| Formula | Case | Theory | Remark | Fermi-referenced Cl 2p3/2 XPS binding energy calibrated to a single measured peak [eV] |
|---|---|---|---|---|
| Ru(0001), with a quarter layer of O in hcp hollows (2×2) | Cl atom (bonded to Si, and to Ru of the surface) of intact adsorbed SiH3Cl, coverage 0.99 per nm² | PBEsol ΔSCF on r2SCAN+rVV10 geometries | its lab check passed, but had no case like this; at best metastable, as a reacted form is lower | 199.91 |